Simulation summary

We ran r2SCAN+U on BaW2O6 in C2/m (remark: the magnetic order is undecided) and found that its magnetization M is 0.22 μ_B/atom. When Sc5Pt2 in Ibam is calculated with r²SCAN, the magnetization M is 0.00 μ_B/atom. We ran r2SCAN+rVV10 on Ag16Sn7WTe16Se8 in Pm and found that its magnetization M is 0.00 μ_B/atom. We ran r²SCAN on garnet Li₃Nd₃O₁₂W₂ (remark: 4f moments left out) and found that its magnetization M is 0.00 μ_B/atom. We ran r²SCAN on O₇PbZr₃ in P2₁/m and found that its magnetization M is 0.00 μ_B/atom. We ran r²SCAN on Sc2ZnN in P63/mmc and found that its magnetization M is 0.00 μ_B/atom. We ran HSE06 on Ti(CO₃)₂ (titanium(IV) carbonate) in P2₁/c and found that its magnetization M is 0.00 μ_B/atom. We ran r²SCAN on Cu₂HgSe₂SiTe₂ in C2 and found that its magnetization M is 0.00 μ_B/atom. When B₆O₁₃Zn₄ in I4̄3m is calculated with HSE06, the magnetization M is 0.00 μ_B/atom. We ran r2SCANh on AgMg2GaTe4 in I-42m and found that its magnetization M is 0.00 μ_B/atom. When NbTaTe₄ in P1 is calculated with r2SCAN+rVV10, the magnetization M is 0.00 μ_B/atom. We ran r²SCAN on LiPuBi in Pnma and found that its magnetization M is 2.00 μ_B/atom. We ran r2SCAN+rVV10 on MnI₂ (manganese iodide) in P3̄m1 and found that its magnetization M is 0.00 μ_B/atom. We ran HSE06 on KScTe₃Zn in Cmcm and found that its magnetization M is 0.00 μ_B/atom. When Al₂Pd₁₃ in C2/m is calculated with r²SCAN (remark: the magnetic order is undecided), the magnetization M is 0.04 μ_B/atom. When ScIn7Ga24O48 in Cm is calculated with B3LYP, the magnetization M is 0.00 μ_B/atom. When Cd₂PrSn in P4/mmm is calculated with r2SCAN+rVV10 (remark: 4f moments left out), the magnetization M is 0.00 μ_B/atom. When GdFeNi4 in Cmmm is calculated with r²SCAN, the magnetization M is 0.46 μ_B/atom. When GdFeNi4 (P6/mmm) is measured, the saturation moment per atom is 0.542 μB. We ran HSE06 on B₉MgN in R3̄m and found that its magnetization M is 0.00 μ_B/atom. We ran r²SCAN on CaCu₄Mg₈ in I4/mmm and found that its magnetization M is 0.00 μ_B/atom. We ran r²SCAN on ZrTaRu2 in P4/mmm (remark: the magnetic order is undecided) and found that its magnetization M is 0.10 μ_B/atom. We ran r²SCAN on CdCu₂Se₃SiTe in Cm and found that its magnetization M is 0.00 μ_B/atom. We ran r2SCAN+rVV10 on Ba₅In in C2/m and found that its magnetization M is 0.00 μ_B/atom. When y-yttrium pyrosilicate is calculated with r²SCAN, the magnetization M is 0.00 μ_B/atom.